First-principles data

- Sr2CaWN4 [Pmn21], neutral Ca-on-W antisite defect, relative to the pure elements, supercell of 32 atoms: PBEsol E_f 8.5 eV
- RbNaCuAs [Ama2]: PBEsol calculated band gap 0.7 eV
- Pd2PtAgO6 [Cmmm]: PBEsol+DMFT long-time d-shell moment in the paramagnet (maximum over sites) 0.033 μ_B, max. instantaneous d moment 1.138 μ_B, mass enhancement factor 1.011
- Sr2RhGa [R3m]: vdW-DF-cx (remark: doubtful: it includes the strain energy of another functional's geometry) formation enthalpy -0.5 eV per atom
- Cs3RbK2Sb2(11-20) [P3m1], 15.4 Å thick: sX-LDA calculated minimum vertical band gap 0.185 eV
- Nb7Rh6 [R-3m]: r2SCAN atomic volume 16 A^3/atom
- Co4Pt3Pd2Ni [P4/mmm]: EAM (force field) lowest zone-center optical phonon frequency (negative if imaginary) 43.79 1/cm
- Hf2Zr3C2N3 [I4/mmm], (001) surface, 11.4 Å film: HSE06 density of states N(E) averaged over approximately EF ± 0.2 eV 0.289 states/eV per atom
- Rb2LiAs(010) [Cmcm], 16.4 Å thick: rMS-RPBEl IP 2.2 eV
- SnPtSSe3 [P3m1], neutral interstitial H, relative to the pure elements, supercell of 24 atoms: r2SCAN+D3(BJ) E_f 0.6 eV
- Cs3RbAg2Bi2 [Pm], neutral Ar interstitial, 32-atom cell, from the pure elements: r2SCAN E_f 0.8 eV
- chalcopyrite AgAlSe2, In dopant on an Al site, 1-in-10 replacement: HSE06 (remark: doubtful: it includes the strain energy of another functional's geometry) substitution energy 0.9 eV